Simulation summary

DFT-PBEsol predicts that CuAu-ordered GaInP2 (P-4m2) has a unit cell dimension a of 3.988 Å, a lattice parameter c of 5.690 Å, a density ρ of 4.522 g/cm^3 and an average nearest-neighbor distance of 2.417 Å.